First-principles data

Q: What does DFT (r2SCAN) give for the (111) face of ZrNi₂Rh (P4/mmm)?
A: The workfunction is 4.5 eV.

Task: estimate the DFT (r2SCAN) result for the (001) surface of GdPd2Ga (Pnma).
Answer: workfunction 3.5 eV

Q: What does DFT (r2SCAN) give for the (151) surface of TaPd5 (Cmmm)?
A: The workfunction is 4.7 eV.

Q: What does DFT (r2SCAN) give for the (021) surface of Ba3Ag3Cd2 (Cmcm)?
A: The workfunction is 2.5 eV.

Task: estimate the DFT (PBEsol) result for the (311) face of Sc₂TiIr₅B₂ (P4/mbm).
Answer: workfunction 4.4 eV

Q: What does DFT (r2SCAN) give for the (111) face of antiperovskite Co₃PdN?
A: The workfunction is 5.2 eV.

Q: What does r2SCAN+U+rVV10 give for the (20-1) face of Hf₄VO₈ (C2/m)?
A: The workfunction is 3.7 eV.

Task: estimate the r2SCAN+rVV10 result for the (110) face of half-Heusler MgPdSb.
Answer: workfunction 4.5 eV

Task: estimate the DFT (PBEsol) result for the (01-3) surface of Ti4Nb3Mo2 (P-1).
Answer: workfunction 4.6 eV

Q: What does DFT (r2SCAN) give for the (010) face of Sr₈Pd₂₃NbO₃₂ (Imm2)?
A: The workfunction is 3.4 eV.

Task: estimate the DFT (r2SCAN) result for the (100) face of CrGa₂ (P4/mmm).
Answer: workfunction 4.5 eV

Task: estimate the r2SCAN+rVV10 result for the (10-1) face of La₄N₃ (C2/m).
Answer: workfunction 2.9 eV

Q: What does r2SCAN+D4 give for the (001) face of Nb₂Te (C2/m)?
A: The workfunction is 3.7 eV.

Q: What does DFT (r2SCAN) give for the (112) face of Ir₃Ge (I4/mcm)?
A: The workfunction is 5.0 eV.

Task: estimate the DFT (r2SCAN) result for the (152) face of LaNi₂AsN (Cmcm) (no spin).
Answer: workfunction 3.4 eV

Task: estimate the DFT (r2SCAN) result for the (023) face of LiNb₂O₅ (Cmcm).
Answer: workfunction 3.2 eV